crystal	symmetry	case	functional	remark	substitution energy [eV]
Ga2Se2SrTe2	Cccm, orthorhombic	substitutional iodine on the selenium site (I_{Se}), on 1 of 8 sublattice sites	GGA-PBEsol	-	0.67
CdCl3FRb2	Immm, orthorhombic	substitutional barium on the rubidium site (Ba_{Rb}), on 1 of 10 sublattice sites	r2SCAN+rVV10+SOC	doubtful: it includes the strain energy of another functional's geometry	-0.72
Co6MoNb	Pmm2, orthorhombic	substitutional tungsten on the molybdenum site (W_{Mo}), on 1 of 4 sublattice sites	MACE-MPA-0 (machine-learned potential)	-	-0.02
A15 AlNb3	-	substitutional tantalum on the niobium site (Ta_{Nb}), on 1 of 24 sublattice sites	PET-OMAD-S (machine-learned potential)	-	0.05
Co2FeW	P4/mmm, tetragonal	substitutional ruthenium on the iron site (Ru_{Fe}), on 1 of 8 sublattice sites	HSE06 hybrid DFT	doubtful: it includes the strain energy of another functional's geometry	-1.39
Ag3SbSe3	R-3	As substituting for Sb, 1 in 4	PET-OMAD-S+D3(BJ) (machine-learned potential)	doubtful: it relaxed to a cell whose proportions differ from the given one's by over 8%	0.50
La2MoO5	I4/m	Nb substituting for Mo, 1 in 4	r2SCAN meta-GGA	-	-1.59
AlCu6Y2	P-3m1, trigonal	substitutional scandium on the yttrium site (Sc_{Y}), on 1 of 6 sublattice sites	GGA-PBEsol	-	0.15
Si2Ti	C2/c, monoclinic	substitutional tantalum on the titanium site (Ta_{Ti}), on 1 of 10 sublattice sites	MS-PBEl	doubtful: it includes the strain energy of another functional's geometry	0.76
GeI2	P63mc, hexagonal	substitutional gold on the germanium site (Au_{Ge}), on 1 of 8 sublattice sites	DFT-LDA	doubtful: it includes the strain energy of another functional's geometry	1.50
MnNa2O4Si	Pc, monoclinic	substitutional strontium on the sodium site (Sr_{Na}) (site 1 of 2), on 1 of 8 sublattice sites	HSE06 hybrid DFT	doubtful: it includes the strain energy of another functional's geometry	0.54
Ag3PS4	Pmn21, orthorhombic	substitutional zirconium on the silver site (Zr_{Ag}) (site 1 of 2), on 1 of 12 sublattice sites	SCAN+rVV10	doubtful: it includes the strain energy of another functional's geometry	-1.06
AgAs3Ca2Cu4	C222, orthorhombic	substitutional silicon on the arsenic site (Si_{As}) (4-fold site), on 1 of 9 sublattice sites	r2SCAN+SOC	doubtful: it includes the strain energy of another functional's geometry	0.53
NaZr2AsTe2	R-3m	Ta substituting for Zr, 1 in 8	PET-OMAD-S (machine-learned potential)	-	2.12
AuMg7	Fm-3m, cubic	substitutional cadmium on the magnesium site (Cd_{Mg}) (next to 12 Mg), on 1 of 56 sublattice sites	vdW-DF-cx	doubtful: it includes the strain energy of another functional's geometry	-0.53
CHf3N4Zr2	I4/mmm, tetragonal	substitutional tantalum on the zirconium site (Ta_{Zr}), on 1 of 10 sublattice sites	PET-OMat-S (machine-learned potential)	-	1.50
Cu2HgI4	P-42m, tetragonal	substitutional sulfur on the iodine site (S_{I}), on 1 of 16 sublattice sites	HSE06 hybrid DFT	doubtful: it includes the strain energy of another functional's geometry	1.47
MnSb3Zr5	P63/mcm, hexagonal	substitutional tungsten on the zirconium site (W_{Zr}) (8-fold site), on 1 of 20 sublattice sites	r2SCAN meta-GGA	-	2.72
ReS6TaW	-	substitutional chlorine on the sulfur site (Cl_{S}) (next to 1 Re and 2 W) in a sheet, on 1 of 30 sublattice sites	MACE-MPA-0 (machine-learned potential)	-	0.02
As2Nb	C2/m, monoclinic	substitutional tungsten on the niobium site (W_{Nb}), on 1 of 16 sublattice sites	OFR2	doubtful: it includes the strain energy of another functional's geometry	1.43
wolframite-type GaO4Ta	P2/c, monoclinic	substitutional bismuth on the tantalum site (Bi_{Ta}), on 1 of 8 sublattice sites	AM05	doubtful: it includes the strain energy of another functional's geometry	7.44
BaGe12Pt4	Im-3, cubic	substitutional aluminum on the platinum site (Al_{Pt}), on 1 of 8 sublattice sites	GGA-PBEsol	-	1.51
ZrSnS2Se2	Cc	Al substituting for Sn, 1 in 4	AM05	doubtful: it includes the strain energy of another functional's geometry	-0.54
RbK2I3	Immm	Sr substituting for K, 1 in 10	PBEsol+D3	doubtful: it includes the strain energy of another functional's geometry	1.13
Ge4Ni4Pd3	Imm2, orthorhombic	substitutional aluminum on the germanium site (Al_{Ge}) (9-fold site), on 1 of 12 sublattice sites	rev-vdW-DF2	doubtful: it includes the strain energy of another functional's geometry	-0.89
Be17Hf2	R-3m	Ti substituting for Hf, 1 in 4	r2SCAN meta-GGA	-	0.39
As2HfNi2	P-3m1, trigonal	substitutional copper on the nickel site (Cu_{Ni}), on 1 of 12 sublattice sites	MACE-MPA-0 (machine-learned potential)	-	0.61
Ga4NPAs2	I-42m	Ge substituting for Ga, 1 in 16	SevenNet-l3i5 (machine-learned potential)	-	0.79
H2MnPCO6	C2/m, monoclinic	substitutional germanium on the phosphorus site (Ge_{P}), on 1 of 4 sublattice sites	HSE06 hybrid DFT	-	4.51
Cu3Sn	P63/mmc	Au substituting for Sn, 1 in 6	GGA-PBEsol	doubtful	0.01
CuS2SeY4	P2/m, monoclinic	substitutional tantalum on the yttrium site (Ta_{Y}) (next to 2 Cu, 3 S and 1 Se), on 1 of 16 sublattice sites	rev-vdW-DF2	doubtful: it includes the strain energy of another functional's geometry	3.02
Ni2SiO4	Fd-3m	Hf substituting for Ni, 1 in 8	GGA-PBEsol	-	-5.25